DFT (r2SCAN) gives X1-gadolinium orthosilicate a specific heat (300 K) of 0.352 kJ/(kg K).
r²SCAN and HSE06 gives AuRu(PO4)2 in P-1 a low-frequency dielectric constant of 9.0.